Calculated properties

## sodium platinum boride NaPt$_{3}$B (space group P6/mmm), (0001) surface, outermost layer half a layer of Na, subsurface 3 Pt
r2SCAN results
vertical relaxation of surface sodium (negative towards the centre of the slab): 0.32 Å

## Cu3Au-type ScPt$_{3}$, (111) surface, outermost layer ScPt$_{3}$, subsurface ScPt$_{3}$
r2SCAN results
vertical relaxation of surface scandium (negative towards the centre of the slab): 0.01 Å
vertical relaxation of surface platinum (negative towards the centre of the slab): -0.03 Å